{"compound": "clean NiSi(010) surface (indexed in Pnma with b as the shortest axis)", "system": "surface Ni atom (bonded to 4 Si, and to N of the adsorbate; 0.3 Å above the adsorbate-free surface's top heavy atom) beside reacted Ta(NMe2)5 (split into C8H24N4Ta (on Ni and Si) and C2H6N (on Ni and Si)), adsorbate coverage of 0.44 per nm²", "method": "r2SCAN+rVV10", "remark": "the thin slab distorts; the surface is metastable, as it has a lower form; other products may be lower", "minimum Ni–Si bond length [Å]": 2.23, "largest bonded Ni–Si distance [Å]": 2.32, "surface–adsorbate Ni–N bond length [Å]": 2.15}